Relaxed structures from a DFT study of interstitial H near the interface of HfSiO4 on Si(001)

They can include metastable forms and reference structures, such as a clean host or a free molecule. Learned potentials proposed many of the starting structures, and made any amorphous part.

A periodic cell (H9Hf38O176Si246, charge +1), relaxed in HSE06:
469
Lattice="10.8885 10.8885 0 -10.8885 10.8885 0 -1.2979 0.0441 32.6726" pbc="T T T"
O 1.214 3.948 0.1
O 3.606 6.833 0.1
O 1.209 14.84 0.095
O 3.644 17.726 0.124
O -1.638 12.33 0.192
O 9.258 12.322 0.165
Si -5.368 9.921 0.341
Si 4.836 5.79 0.443
Si 5.629 10.254 0.449
Si 4.845 16.644 0.437
Si 0.254 5.23 0.472
Si 0.284 16.145 0.467
Si -3.395 8.601 0.63
Si 7.434 8.671 0.639
Si 8.116 13.394 0.636
Si -2.691 13.486 0.649
Si 2.553 7.938 0.729
Si 10.348 11.232 0.712
Si -0.517 11.253 0.712
Si 2.558 18.805 0.725
Si 2.288 2.896 0.773
Si 2.288 13.784 0.757
H -4.961 11.531 0.861
Si -1.551 4.184 1.739
Si -4.42 6.849 1.806
Si 6.455 6.894 1.801
Si 6.494 12.133 1.766
Si -1.505 15.139 1.762
Si 3.837 4.189 1.916
Si -7.075 9.505 1.91
Si 3.851 9.536 1.859
Si -1.687 9.595 1.902
Si 9.183 9.583 1.907
Si 3.858 15.039 1.911
Si -4.229 12.379 2.025
Si 1.04 1.426 2.053
Si 1.107 6.74 2.066
Si 1.059 12.316 2.063
Si 1.122 17.63 2.076
Si -2.978 5.485 3.111
Si -2.99 16.414 3.105
Si -0.325 8.181 3.239
Si 2.483 10.892 3.242
Si 5.206 13.575 3.159
Si -0.321 19.08 3.232
Si -0.306 2.857 3.304
Si -5.741 8.14 3.297
Si 5.13 8.165 3.291
Si -8.42 10.921 3.255
Si 7.855 10.929 3.296
Si -5.74 13.675 3.257
Si -0.288 13.754 3.304
Si 2.502 5.452 3.406
Si -2.994 10.893 3.353
Si 2.523 16.322 3.39
Si -4.298 15.034 4.549
Si 6.572 14.976 4.505
Si -1.689 6.826 4.58
Si 1.089 9.539 4.577
Si 6.504 9.545 4.63
Si -7.084 12.285 4.62
Si -1.636 12.344 4.635
Si 3.819 12.282 4.585
Si 9.228 12.324 4.612
Si -1.682 17.729 4.582
Si 1.091 20.423 4.581
Si 1.083 4.114 4.696
Si 3.827 6.847 4.709
Si -4.395 9.53 4.653
Si 1.099 15.005 4.7
Si 3.833 17.715 4.711
Si -0.267 0.045 5.925
Si -0.256 10.93 5.937
Si 2.439 2.729 6.008
Si -3.004 2.778 5.967
Si -5.657 5.429 5.953
Si -0.306 5.5 5.975
Si 5.219 5.465 5.976
Si -3.013 8.171 5.984
Si 2.425 8.213 5.998
Si 7.872 8.187 5.976
Si -5.737 10.924 5.987
Si 5.152 10.923 5.971
Si 2.459 13.607 5.991
Si -3.002 13.676 5.98
Si -0.302 16.391 5.969
Si 2.435 19.096 5.993
Si -1.645 4.126 7.341
Si 1.059 6.849 7.328
Si -1.629 9.564 7.289
Si 3.793 9.575 7.349
Si 9.261 9.565 7.287
Si -9.813 12.254 7.348
Si -4.363 12.294 7.316
Si 1.089 12.258 7.347
Si 6.523 12.29 7.307
Si -7.059 14.997 7.313
Si -1.635 15.021 7.347
Si 3.833 14.99 7.307
Si 1.062 17.737 7.326
Si -4.352 6.803 7.356
Si -7.098 9.568 7.355
Si -4.346 17.713 7.364
Si 2.447 5.479 8.647
Si -2.997 10.913 8.648
Si 7.89 10.915 8.644
Si 2.451 16.363 8.641
Si -0.284 2.75 8.691
Si -2.991 5.465 8.729
Si -5.73 8.184 8.694
Si -0.286 8.213 8.676
Si 5.156 8.196 8.699
Si -8.454 10.915 8.726
Si 2.439 10.916 8.727
Si -5.712 13.648 8.68
Si -0.276 13.638 8.691
Si 5.179 13.644 8.677
Si -2.99 16.359 8.729
Si -0.285 19.103 8.672
Si -1.67 1.38 10.027
Si 1.11 4.12 10.019
Si -7.112 6.824 10.041
Si 3.777 6.828 10.042
Si -1.63 6.86 10.047
Si -4.342 9.555 10.03
Si 6.548 9.561 10.033
Si -7.061 12.296 10.034
Si -1.665 12.269 10.026
Si 3.83 12.297 10.036
Si 1.114 15.01 10.019
Si -1.627 17.751 10.047
Si -4.373 4.099 10.069
Si -9.82 9.535 10.061
Si 1.069 9.537 10.061
Si -4.371 14.991 10.068
Si -3.035 2.707 11.42
Si -5.744 5.478 11.404
Si -0.248 5.494 11.365
Si -8.462 8.173 11.428
Si -2.998 8.197 11.419
Si 2.426 8.175 11.43
Si -11.204 10.903 11.375
Si -5.701 10.93 11.378
Si -0.314 10.903 11.376
Si 5.189 10.933 11.382
Si -3.033 13.596 11.417
Si -8.393 13.677 11.383
Si 2.498 13.677 11.384
Si -5.745 16.368 11.404
Si -0.247 16.383 11.364
Si -2.998 19.087 11.419
Si -9.784 12.275 12.623
Si 1.107 12.275 12.624
Si -1.638 4.124 12.652
Si -7.052 9.563 12.709
Si 3.837 9.564 12.711
Si -1.637 15.013 12.651
Si -4.391 6.839 12.755
Si 1.074 6.809 12.813
Si -1.656 9.566 12.793
Si -4.398 12.249 12.835
Si 6.49 12.25 12.84
Si -7.055 15.017 12.818
Si 3.834 15.016 12.82
Si -4.391 17.728 12.755
Si 1.074 17.697 12.814
Si -1.656 20.454 12.793
Si -0.231 2.763 13.917
Si -0.23 13.652 13.917
Si -3.031 5.409 14.03
Si -8.441 10.937 13.992
Si 2.448 10.938 13.994
Si -3.032 16.297 14.028
Si -0.317 8.178 14.148
Si -5.716 8.251 14.13
Si 5.172 8.25 14.131
Si -0.318 19.066 14.148
Si 2.472 5.481 14.193
Si -3.043 10.867 14.2
Si 7.846 10.866 14.203
Si -5.733 13.639 14.229
Si 5.155 13.64 14.233
Si 2.472 16.369 14.194
Si -1.578 1.453 15.274
Si -1.579 12.341 15.272
Si 1.058 4.044 15.399
Si -1.797 6.832 15.415
Si -9.735 9.566 15.375
Si 1.154 9.565 15.375
Si 1.058 14.932 15.4
Si -1.799 17.72 15.413
Si -7.027 6.878 15.53
Si 3.861 6.878 15.532
Si -7.218 12.279 15.49
Si 3.671 12.279 15.494
Si -4.277 4.08 15.556
Si -4.278 14.967 15.554
Si -4.365 9.495 15.673
Si 6.523 9.493 15.674
Si -0.498 5.307 16.564
Si -11.018 11.084 16.569
Si -0.132 11.083 16.568
Si -0.5 16.195 16.561
Si -5.259 5.881 16.69
Si -5.26 16.767 16.689
Si -2.528 2.972 16.783
Si -8.151 8.533 16.804
Si 2.737 8.533 16.807
Si -5.995 10.794 16.812
Si 4.894 10.792 16.814
Si -2.528 13.858 16.782
Si -3.558 7.548 16.873
Si -8.882 13.333 16.865
Si 2.005 13.332 16.868
Si -3.56 18.434 16.874
O -1.521 4.203 17.22
O -1.522 15.091 17.218
O -9.987 12.157 17.322
O 0.899 12.156 17.32
O -7.049 9.649 17.507
O 3.84 9.648 17.506
H -0.902 10.337 17.591
H -0.899 21.226 17.593
O 0.311 6.184 17.659
O 0.306 17.077 17.654
O -2.689 2.062 18.094
H -5.642 5.518 18.076
O -5.542 11.704 18.102
O 5.35 11.698 18.106
O -2.686 12.947 18.091
H -5.642 16.401 18.075
O -8.811 8.205 18.262
O 2.075 8.209 18.265
O -8.535 13.864 18.351
O 2.35 13.859 18.354
O -3.253 7.541 18.483
O -3.255 18.426 18.484
Hf 0.584 7.168 19.294
Hf 0.578 18.058 19.29
O -7.742 11.54 19.615
O 3.147 11.536 19.616
Si -6.111 11.892 19.599
Si 4.778 11.889 19.6
O -0.975 8.561 19.761
O -11.225 11.341 19.823
O -0.331 11.341 19.824
O -0.981 19.45 19.764
Hf -7.7 9.421 19.871
Hf 3.191 9.421 19.884
Hf -2.064 12.617 19.949
Hf -2.067 1.73 19.95
O -1.077 5.888 20.004
Hf -9.371 13.001 19.978
Hf 1.515 12.995 19.982
O -1.081 16.776 20
O -0.124 3.261 20.149
O -6.75 7.737 20.084
O 4.148 7.738 20.07
O -0.126 14.147 20.146
O -5.807 13.341 20.218
O 5.08 13.339 20.215
O -6.552 15.944 20.247
O 4.33 15.941 20.241
O 1.948 6.258 20.305
O -9.627 9.225 20.307
O 1.265 9.223 20.317
O -3.397 11.286 20.299
O 7.491 11.287 20.304
O 1.938 17.141 20.297
O -2.566 3.645 20.448
Hf -2.646 7.295 20.351
O -2.569 14.532 20.44
Hf -2.651 18.182 20.353
Si -0.234 9.846 20.492
O -5.697 10.54 20.462
O 5.19 10.541 20.471
Si -0.237 20.735 20.489
Si -1.177 4.394 20.718
Si 3.513 6.38 20.72
Si -1.18 15.28 20.712
Si 3.502 17.26 20.719
Si -6.647 14.516 20.998
Si 4.24 14.513 20.995
O -8.186 14.071 21.081
O 2.701 14.067 21.083
O -3.297 8.99 21.259
O 7.583 8.988 21.263
Si -4.276 10.362 21.429
Si 6.611 10.364 21.437
O -3.837 6.232 21.65
O -3.841 17.119 21.658
O -9.513 11.846 21.874
O 1.375 11.84 21.88
O -7.734 9.766 22.037
O 3.157 9.762 22.049
O -1.57 1.657 22.103
O -0.625 9.907 22.052
O -1.574 12.545 22.104
O -0.621 20.795 22.052
O -0.933 4.738 22.291
O -7.293 6.574 22.298
O 3.613 6.595 22.298
O -1.602 7.363 22.342
O -0.941 15.621 22.285
O -1.605 18.249 22.34
O -5.99 14.77 22.492
O 4.901 14.767 22.486
O -5.158 9.239 22.587
O 5.729 9.243 22.604
Si -8.237 11.186 22.697
Si 2.649 11.183 22.707
O -3.984 11.447 22.651
O 6.907 11.449 22.656
O -7.076 12.242 22.922
O 3.811 12.241 22.922
Si -2.885 12.551 23.118
Si 8.007 12.552 23.119
Si -1.236 6.039 23.215
Hf -3.549 8.002 23.18
Si -1.237 16.923 23.209
Hf -3.551 18.89 23.184
Hf -4.336 5.039 23.309
Hf -6.765 8.19 23.298
Hf 4.123 8.196 23.328
Hf -11.087 11.289 23.295
Hf -0.199 11.283 23.302
Hf -4.338 15.929 23.317
O -3.564 3.101 23.365
O -3.573 13.987 23.367
O -5.161 6.96 23.871
O 5.73 6.96 23.888
O -2.647 5.901 24.044
O -8.809 7.983 24.027
O 2.078 7.985 24.034
O -2.643 16.784 24.046
O -9.061 10.897 24.077
O 1.828 10.896 24.088
O 0.033 6.186 24.178
Hf -6.325 13.57 24.188
Hf 4.56 13.571 24.186
O 0.041 17.064 24.161
O -1.997 11.879 24.347
O 8.897 11.878 24.344
O -3.054 9.124 24.662
O 7.848 9.121 24.66
Si 1.327 6.816 24.888
O -0.253 10.028 24.946
Si 1.326 17.7 24.878
O -5.239 12.194 25.028
O 5.647 12.194 25.021
O -0.245 20.924 24.951
O -6.919 9.224 25.127
O -5.27 4.379 25.155
O 2.418 5.661 25.233
O 3.95 9.214 25.177
O -5.27 15.264 25.167
O 2.421 16.555 25.234
O -7.88 14.008 25.325
O 3.002 14.01 25.317
Hf -9.183 9.433 25.685
Hf 1.718 9.436 25.714
Hf -2.046 10.315 25.789
Hf 8.845 10.316 25.792
Si 2.518 4.38 26.213
O 0.941 7.684 26.196
Si 2.516 15.269 26.208
O 0.922 18.574 26.176
Si -6.364 9.256 26.644
Si -5.004 11.975 26.585
Si 5.898 11.983 26.577
Si 4.503 9.271 26.701
O 1.068 4.248 26.944
O -3.475 11.54 26.926
O 7.439 11.574 26.905
O 1.063 15.141 26.937
O -1.056 1.157 26.954
O -5.244 8.154 27.028
O -1.091 12.061 26.968
O 5.604 8.146 27.075
O -5.868 10.72 27.078
O 5.068 10.72 27.09
Hf -5.179 4.414 27.191
O -9.678 10.612 27.228
O 1.169 10.632 27.206
Hf -5.19 15.298 27.201
O -5.269 13.37 27.32
O 5.624 13.378 27.307
O -1.917 9.181 27.413
O 3.581 15.478 27.446
O -1.931 20.071 27.416
O -7.737 9.052 27.468
O 3.137 9.125 27.536
O -7.307 15.483 27.453
O -3.265 4.707 27.728
O -3.278 15.592 27.742
Si -10.686 11.639 27.823
Si 0.179 11.656 27.824
O -9.772 12.879 28.414
O 1.105 12.889 28.407
O -5.707 6.125 28.611
Si -5.104 7.634 28.582
Si 5.765 7.635 28.628
Hf -2.507 11.97 28.68
Hf 8.398 11.984 28.668
O -5.713 17.007 28.653
Hf 0.59 4.075 28.783
Hf 0.584 14.968 28.776
O -1.329 3.199 28.878
Si -2.43 8.886 28.903
O -1.336 14.09 28.889
Si -2.45 19.787 28.909
Si -2.249 4.589 28.977
O -3.528 7.681 28.98
Si -2.258 15.474 28.986
O -3.542 18.579 28.998
O -0.927 5.594 29.065
O -7.395 11.683 29.1
O 3.513 11.719 29.072
O -0.94 16.487 29.06
O -11.493 11.174 29.185
O -0.613 11.182 29.191
O -6.022 8.536 29.535
Hf -7.615 9.698 29.529
O -3.062 10.254 29.479
O 7.817 10.277 29.468
O 4.863 8.533 29.6
Si -8.61 12.558 29.606
Si 2.286 12.569 29.581
O -5.65 14.676 29.585
O 5.249 14.693 29.563
O 1.603 16.59 29.634
Hf 3.671 5.022 29.712
O 1.606 5.693 29.656
Hf 3.327 9.768 29.677
Hf 3.673 15.908 29.689
O -1.109 8.493 29.829
O -9.357 8.751 29.839
O -3.716 12.95 29.816
O 7.179 12.965 29.787
O -1.138 19.392 29.844
O 1.587 8.771 29.932
O -8.492 14.171 29.901
O 2.391 14.183 29.887
O -3.167 4.551 30.321
O -3.172 15.431 30.335
Si -4.334 3.398 30.431
Hf 0.161 7.002 30.397
Si -4.341 14.279 30.445
Hf 0.15 17.899 30.357
O 1.555 11.546 30.614
O -9.357 11.559 30.647
Hf -10.727 10.092 30.75
Hf 0.17 10.09 30.744
O -7.167 10.035 31.516
O 3.963 5.38 31.605
O 3.842 10.259 31.578
O 3.962 16.269 31.586
O -0.949 6.095 31.74
O -0.933 17.001 31.734
H -4.262 8.26 31.933
H 6.571 8.308 31.949
O -4.755 14.081 31.994
O 6.134 14.084 31.971
O 0.458 19.306 32.041
O 0.401 8.42 32.065
O -11.941 10.758 32.083
O -1.048 10.788 32.072
H 1.674 13.123 32.328
H -9.187 13.131 32.356

A periodic cell (H9Hf38O176Si246, net moment 1 μB), relaxed in HSE06:
469
Lattice="10.8885 10.8885 0 -10.8885 10.8885 0 -1.2979 0.0441 32.6726" pbc="T T T"
O 1.237 3.965 0.118
O 3.605 6.836 0.106
Si -5.395 10.044 0.101
O 1.209 14.862 0.106
O 3.638 17.7 0.146
O -1.658 12.339 0.204
O 9.263 12.334 0.171
Si 4.86 16.649 0.441
Si 0.263 5.237 0.485
Si 4.831 5.789 0.465
Si 5.63 10.259 0.457
Si 0.277 16.166 0.473
Si -3.46 8.668 0.57
Si 8.119 13.405 0.641
Si 2.552 7.94 0.738
Si 7.435 8.679 0.653
Si 10.344 11.234 0.718
Si -0.544 11.255 0.72
Si -2.747 13.458 0.686
Si 2.608 18.845 0.717
Si 2.309 2.911 0.792
Si 2.282 13.798 0.761
Si -1.549 4.196 1.743
Si -4.409 6.894 1.778
Si 6.457 6.899 1.812
Si -6.983 9.59 1.829
Si 6.495 12.144 1.772
Si -1.521 15.134 1.754
Si 3.848 9.545 1.864
Si -1.74 9.61 1.891
Si 9.183 9.594 1.924
Si 3.864 15.046 1.91
Si 1.055 1.425 2.048
Si 3.85 4.196 1.954
Si 1.101 6.757 2.08
Si 1.047 12.324 2.057
Si -4.258 12.376 2.09
Si 1.141 17.67 2.058
Si -2.981 5.518 3.095
Si -2.983 16.42 3.115
Si -0.346 8.212 3.225
Si -8.378 10.921 3.224
Si 2.477 10.908 3.241
Si 5.207 13.587 3.163
Si -0.305 19.095 3.237
Si -0.296 2.861 3.297
Si -5.732 8.189 3.26
Si 5.13 8.176 3.297
Si 7.855 10.943 3.304
Si -5.704 13.709 3.304
Si -0.292 13.767 3.304
Si 2.503 5.471 3.417
Si -2.981 10.934 3.38
Si 2.529 16.348 3.379
Si 6.579 14.999 4.495
Si -1.688 6.844 4.576
Si -4.381 9.548 4.648
Si 1.081 9.555 4.574
Si 6.504 9.557 4.636
Si -7.077 12.306 4.616
Si 3.819 12.294 4.585
Si 9.235 12.34 4.612
Si -4.296 15.075 4.586
Si -1.674 17.743 4.581
Si 1.116 20.449 4.567
Si 1.085 4.123 4.697
Si -7.039 6.864 4.681
Si 3.828 6.865 4.723
Si -1.614 12.354 4.657
Si 1.105 15.024 4.688
Si -0.252 0.06 5.918
Si -5.653 5.458 5.937
Si 2.446 2.74 6.008
Si -3 2.798 5.961
Si -0.306 5.514 5.969
Si 5.227 5.5 6.002
Si -8.443 8.223 5.984
Si -3.01 8.188 5.984
Si 2.422 8.233 5.998
Si 7.879 8.201 5.978
Si -5.731 10.938 5.981
Si -0.237 10.95 5.956
Si 5.151 10.936 5.974
Si 2.462 13.626 5.987
Si -2.992 13.693 5.986
Si -0.295 16.403 5.968
Si 1.08 1.381 7.35
Si -1.642 4.141 7.34
Si 1.06 6.861 7.326
Si -1.621 9.577 7.29
Si 9.272 9.582 7.281
Si -4.358 12.307 7.314
Si 6.529 12.307 7.302
Si -7.055 15.013 7.315
Si 3.841 15.012 7.296
Si 1.072 17.753 7.319
Si -4.346 6.818 7.353
Si 6.549 6.855 7.383
Si -7.09 9.583 7.35
Si 3.793 9.59 7.353
Si 1.107 12.275 7.358
Si -1.627 15.035 7.351
Si 2.449 5.492 8.647
Si -2.992 10.926 8.646
Si 7.897 10.93 8.639
Si 2.457 16.378 8.637
Si -0.281 2.764 8.691
Si -2.988 5.478 8.728
Si -5.725 8.197 8.692
Si -0.282 8.225 8.676
Si 5.159 8.219 8.71
Si -8.449 10.927 8.723
Si 2.451 10.933 8.737
Si -5.707 13.66 8.678
Si -0.268 13.653 8.694
Si 5.184 13.662 8.67
Si -2.983 16.375 8.732
Si -0.277 19.115 8.667
Si -1.666 1.393 10.027
Si 1.112 4.133 10.019
Si -7.106 6.836 10.039
Si 3.781 6.841 10.043
Si -1.626 6.871 10.046
Si -4.336 9.566 10.028
Si 6.555 9.582 10.037
Si -7.057 12.308 10.032
Si -1.66 12.281 10.025
Si 3.843 12.314 10.039
Si 1.122 15.024 10.019
Si -1.619 17.765 10.047
Si -4.368 4.111 10.068
Si -9.815 9.547 10.059
Si 1.075 9.548 10.061
Si -4.366 15.003 10.067
Si -3.032 2.717 11.421
Si -5.741 5.488 11.404
Si -0.246 5.504 11.366
Si -8.458 8.183 11.427
Si -2.995 8.207 11.418
Si 2.431 8.186 11.432
Si -11.201 10.912 11.373
Si -5.696 10.94 11.376
Si -0.31 10.913 11.376
Si 5.198 10.95 11.388
Si -3.028 13.607 11.416
Si -8.39 13.686 11.381
Si 2.505 13.689 11.385
Si -5.741 16.378 11.403
Si -0.24 16.395 11.364
Si -2.993 19.1 11.418
Si -9.78 12.283 12.622
Si 1.114 12.284 12.622
Si -1.63 15.023 12.649
Si -1.634 4.133 12.654
Si -7.047 9.573 12.707
Si 3.843 9.576 12.71
Si -4.386 6.847 12.755
Si 1.078 6.818 12.814
Si -1.651 9.574 12.793
Si -4.394 12.258 12.834
Si 6.497 12.262 12.847
Si -7.052 15.025 12.817
Si 3.84 15.026 12.822
Si -4.387 17.737 12.752
Si 1.08 17.707 12.815
Si -1.651 20.465 12.795
Si -0.227 2.769 13.917
Si -0.224 13.66 13.913
Si -3.028 5.417 14.031
Si -8.439 10.944 13.99
Si 2.452 10.946 13.995
Si -3.029 16.305 14.025
Si -0.314 8.187 14.149
Si -5.712 8.26 14.129
Si 5.176 8.258 14.13
Si 2.475 5.487 14.193
Si -3.04 10.875 14.199
Si 7.852 10.874 14.206
Si -5.731 13.645 14.228
Si 5.159 13.649 14.238
Si 2.476 16.376 14.195
Si -0.315 19.075 14.15
Si -1.572 1.46 15.278
Si -1.572 12.348 15.266
Si 1.062 4.047 15.4
Si -1.792 6.837 15.415
Si -9.73 9.573 15.376
Si 1.159 9.572 15.377
Si 1.063 14.936 15.401
Si -1.798 17.725 15.413
Si -7.021 6.884 15.528
Si 3.864 6.883 15.529
Si -7.216 12.283 15.491
Si 3.675 12.284 15.497
Si -4.273 4.087 15.56
Si -4.274 14.972 15.552
Si -4.361 9.502 15.674
Si 6.528 9.498 15.675
Si -0.495 5.309 16.563
Si -11.013 11.091 16.573
Si -0.129 11.09 16.567
Si -0.501 16.197 16.556
Si -5.255 5.889 16.691
Si -5.258 16.77 16.687
Si -2.524 2.976 16.786
Si -8.147 8.534 16.802
Si 2.741 8.535 16.807
Si -5.994 10.798 16.812
Si 4.897 10.792 16.814
Si -2.524 13.86 16.777
Si -3.554 7.553 16.872
Si -8.877 13.338 16.869
Si 2.009 13.336 16.871
Si -3.558 18.436 16.876
O -1.518 4.207 17.224
O -1.521 15.093 17.218
O -9.983 12.162 17.332
O 0.899 12.162 17.326
O -7.045 9.65 17.51
O 3.845 9.648 17.507
H -0.904 10.345 17.587
O 0.305 17.081 17.649
H -0.895 21.229 17.593
O 0.316 6.185 17.658
O -2.687 2.064 18.096
H -5.639 5.53 18.078
O -5.543 11.71 18.102
O 5.354 11.694 18.109
O -2.682 12.942 18.083
H -5.641 16.405 18.073
O -8.803 8.198 18.262
O 2.08 8.207 18.266
O -8.528 13.866 18.355
O 2.356 13.858 18.359
O -3.25 7.539 18.483
O -3.258 18.423 18.488
Hf 0.59 7.163 19.294
Hf 0.575 18.056 19.286
O -7.743 11.535 19.616
O 3.148 11.528 19.615
Si -6.112 11.887 19.6
Si 4.779 11.881 19.602
O -0.969 8.553 19.758
O -11.231 11.332 19.823
O -0.328 11.331 19.82
O -0.985 19.441 19.766
Hf -7.7 9.414 19.862
Hf 3.195 9.413 19.887
Hf -2.064 12.605 19.941
Hf -2.069 1.722 19.953
O -1.07 5.88 20.003
Hf -9.37 12.995 19.977
Hf 1.514 12.985 19.979
O -1.085 16.768 19.994
O -0.123 3.253 20.149
O -6.759 7.727 20.104
O 4.152 7.73 20.071
O -0.128 14.137 20.137
O -5.808 13.332 20.228
O 5.08 13.33 20.219
O 4.324 15.928 20.239
O 1.954 6.25 20.304
Hf -2.641 7.285 20.348
O -9.63 9.22 20.298
O 1.268 9.215 20.32
O -3.396 11.275 20.289
O 7.487 11.279 20.304
O -6.548 15.935 20.255
O 1.93 17.127 20.29
O -2.573 14.521 20.424
Hf -2.656 18.171 20.357
O -2.564 3.64 20.45
Si -0.231 9.838 20.491
O -5.697 10.53 20.452
O 5.188 10.531 20.472
Si -0.24 20.727 20.49
Si -1.175 4.386 20.719
Si 3.518 6.372 20.723
Si -1.186 15.269 20.7
Si 3.49 17.241 20.722
Si -6.647 14.508 21.007
Si 4.237 14.502 20.999
O -8.188 14.066 21.083
O 2.698 14.056 21.085
O -3.285 8.982 21.253
O 7.584 8.979 21.265
Si -4.274 10.349 21.421
Si 6.61 10.354 21.439
O -3.831 6.22 21.643
O -3.846 17.109 21.663
O -9.515 11.839 21.871
O 1.374 11.831 21.878
O -7.737 9.758 22.027
O -0.626 9.898 22.049
O -1.572 1.646 22.103
O 3.157 9.754 22.053
O -1.579 12.536 22.097
O -0.618 20.783 22.053
O -0.93 4.729 22.291
O -7.311 6.54 22.302
O 3.614 6.589 22.3
O -1.599 7.354 22.341
O -0.955 15.603 22.274
O -1.608 18.236 22.339
O -5.997 14.761 22.503
O 4.901 14.754 22.488
O -5.153 9.225 22.564
O 5.728 9.232 22.606
O -3.986 11.437 22.642
Si -8.24 11.177 22.694
Si 2.647 11.175 22.71
O 6.906 11.439 22.657
O -7.079 12.233 22.919
O 3.809 12.233 22.923
Si -2.889 12.541 23.113
Si 8.007 12.541 23.122
Si -1.235 6.031 23.216
Hf -3.547 7.993 23.174
Si -1.243 16.904 23.201
Hf -3.552 18.88 23.189
Hf -4.339 5.028 23.309
Hf -6.766 8.177 23.269
Hf 4.121 8.189 23.335
Hf -11.089 11.278 23.3
Hf -0.203 11.274 23.302
Hf -4.347 15.918 23.333
O -3.562 3.091 23.366
O -3.58 13.975 23.366
O -5.163 6.947 23.851
O 5.728 6.951 23.896
O -2.648 5.892 24.041
O -8.8 7.959 24.029
O 2.081 7.968 24.044
O -2.644 16.769 24.047
O -9.066 10.881 24.07
O 1.822 10.888 24.088
O 0.047 17.032 24.137
O 0.032 6.177 24.181
Hf -6.327 13.552 24.2
Hf 4.557 13.561 24.194
O -2.002 11.873 24.343
O 8.897 11.867 24.345
O -3.058 9.118 24.654
O 7.851 9.112 24.661
Si 1.324 6.804 24.898
O -0.263 10.02 24.939
Si 1.318 17.678 24.87
O -5.254 12.163 25.034
O 5.638 12.176 25.024
O -0.248 20.917 24.954
O -6.887 9.235 25.063
O -5.272 4.365 25.152
O 3.947 9.216 25.174
O -5.274 15.239 25.18
O 2.411 16.539 25.244
O 2.405 5.643 25.251
O -7.888 13.991 25.324
O 2.992 13.995 25.313
Hf -9.185 9.405 25.673
Hf 1.713 9.43 25.722
Hf -2.053 10.308 25.79
Hf 8.846 10.305 25.804
O 0.876 18.56 26.147
Si 2.507 4.356 26.224
O 0.933 7.677 26.2
Si 2.505 15.249 26.214
Si -6.358 9.208 26.587
Si -5.035 11.933 26.594
Si 5.901 11.969 26.58
Si 4.494 9.261 26.702
O -5.222 8.113 26.948
O -3.504 11.502 26.935
O 7.452 11.59 26.897
O 1.052 15.118 26.938
O -1.034 1.127 26.954
O 1.058 4.211 26.952
O -1.118 12.05 26.975
O 5.564 8.106 27.07
O -5.909 10.676 27.075
O 5.1 10.69 27.098
Hf -5.183 4.397 27.198
O -9.644 10.592 27.229
O 1.14 10.628 27.198
Hf -5.207 15.259 27.227
O -5.306 13.327 27.329
O 5.601 13.359 27.306
O -7.752 8.941 27.362
O -1.902 9.172 27.405
O 3.572 15.452 27.447
O -1.954 20.06 27.427
O 3.117 9.14 27.523
O -7.32 15.453 27.463
O -3.26 4.674 27.723
Si -10.67 11.603 27.832
Si 0.155 11.648 27.831
O -3.294 15.552 27.752
O -9.768 12.843 28.442
O 1.088 12.875 28.413
Si -5.088 7.608 28.513
O -5.703 6.104 28.572
Si 5.733 7.61 28.627
Hf -2.531 11.943 28.692
Hf 8.407 11.973 28.671
O -5.73 16.978 28.664
Hf 0.595 4.043 28.799
Hf 0.573 14.956 28.781
O -1.325 3.175 28.884
O -3.516 7.648 28.924
Si -2.427 8.86 28.89
O -1.344 14.065 28.901
Si -2.483 19.779 28.923
Si -2.244 4.569 28.975
Si -2.27 15.445 28.997
O -3.576 18.572 28.993
O -0.92 5.569 29.064
O 3.501 11.707 29.063
O -0.957 16.465 29.051
O -11.494 11.132 29.18
O -0.631 11.168 29.197
O -7.438 11.598 29.172
O -6.007 8.539 29.422
Hf -7.679 9.589 29.451
O -3.073 10.218 29.473
O 7.783 10.278 29.459
O 4.827 8.509 29.593
Si 2.276 12.554 29.58
O -5.651 14.652 29.588
O 5.252 14.689 29.558
O 1.594 16.574 29.625
Hf 3.665 4.993 29.741
O 1.607 5.667 29.664
O -9.478 8.713 29.703
Hf 3.31 9.762 29.693
Si -8.629 12.519 29.663
Hf 3.664 15.894 29.692
O -1.114 8.472 29.828
O -3.729 12.925 29.832
O 7.18 12.962 29.777
O 1.576 8.758 29.934
O -8.486 14.139 29.92
O 2.387 14.166 29.886
O -1.203 19.375 29.882
O -3.163 4.543 30.317
O -3.181 15.407 30.345
Hf 0.126 17.9 30.337
Si -4.332 3.391 30.429
Hf 0.167 6.99 30.402
Si -4.35 14.255 30.469
O 1.55 11.521 30.609
O -9.418 11.586 30.725
Hf -10.734 10.074 30.774
Hf 0.148 10.079 30.758
O -7.431 9.591 31.423
O 3.956 5.369 31.624
O 3.844 10.258 31.581
O 3.957 16.264 31.579
O -0.944 6.092 31.743
O -0.95 17.007 31.73
H -4.199 8.225 31.95
H 6.574 8.321 31.961
O -4.777 14.072 32.011
O 6.136 14.08 31.967
O 0.499 19.293 32.011
O 0.398 8.417 32.071
O -1.067 10.794 32.074
O -1.099 21.609 32.08
H 1.661 13.141 32.324
H -9.147 13.17 32.376
H -6.316 11.525 32.592
